Calculated properties

A P dopant on an Al site (P_Al) in wurtzite AlN (net charge 0 e) was studied in DFT-r2SCAN (remark: such values missed their lab check), where its initial-state N 1s BE shift vs. the perfect crystal (avg. of 3 atoms, 1.8 Å from defect center) equals 1.20 eV, its initial-state N 1s BE shift vs. pristine bulk (one atom, 2.8 Å from defect center) equals -1.62 eV, its initial-state N 1s BE shift vs. pristine bulk (one atom, 3.1 Å from defect center) equals 0.01 eV and its initial-state N 1s BE shift vs. the perfect crystal (avg. of 3 atoms, 5.0 Å from defect center) equals -0.66 eV.
Within DFT-r2SCAN, Ge on Si's site next to a vacancy of N in beta-Si3N4 (P63/m) (charge +1, on the N site with 3 Si at 1.73 to 1.74 Å) (remark: such values missed their lab check) is found to have an initial-state N 1s ΔBE referenced to the defect-free host (1 atom, distance to defect center 3.5 Å, algebraic minimum over 2 nonequivalent sites at that distance) of 0.66 eV, a N 1s BE(defective) − BE(pristine), initial state only, single atom, higher-valued of 2 kinds of site at 3.5 Å from the defect centre of 0.80 eV and an initial-state N 1s BE shift vs. pristine bulk (one atom, 5.0 Å from defect center) of 2.06 eV.
Within DFT-r2SCAN, the O-N pair (O_N–N_O) in sinoite (N2OSi2) (net charge -2 e) (remark: such values missed their lab check) is found to have a N 1s EB(defective) − EB(pristine), initial state only, single atom, 3rd highest value of 3 kinds of site at 3.1 Å from the defect centre of -1.86 eV, a nitrogen 1s initial-state chemical shift in binding energy, referenced to the perfect lattice, for the atom with the 2nd highest value among 3 distinct kinds lying 3.1 Å from the centre of the defect of -1.74 eV, a nitrogen 1s initial-state core-level shift (CLS) in binding energy with respect to the pristine crystal, for the one atom with the highest value among 3 inequivalent types 3.1 Å from the center of the defect of -1.39 eV, an initial-state N 1s BE shift vs. pristine bulk (one atom, 3.4 Å from defect center) of -1.44 eV and an initial-state N 1s BE shift vs. pristine bulk (one atom, 4.3 Å from defect center) of -1.78 eV.
A N vacancy defect (Vac_N) in BN (F-43m) (net charge +1 e) was studied in DFT-r2SCAN (remark: such values missed their lab check), where its initial-state N 1s BE shift vs. the perfect crystal (avg. of 12 atoms, 2.5 Å from defect center) equals 0.82 eV.
Within DFT-r2SCAN, the vacancy-As pair (Vac_N–As_N) in wurtzite GaN (P6_3mc) (net charge -1 e) (remark: such values missed their lab check) is found to have an initial-state N 1s BE shift vs. the perfect crystal (avg. of 4 atoms, 2.9 Å from defect center) of -0.61 eV, an initial-state N 1s BE shift vs. the perfect crystal (avg. of 2 atoms, 3.4 Å from defect center) of -0.20 eV, an initial-state N 1s BE shift vs. pristine bulk (one atom, 4.1 Å from defect center) of -0.73 eV, an initial-state N 1s BE shift vs. the perfect crystal (avg. of 2 atoms, 4.2 Å from defect center) of -0.53 eV and an initial-state N 1s BE shift vs. the perfect crystal (avg. of 2 atoms, 4.4 Å from defect center) of -0.27 eV.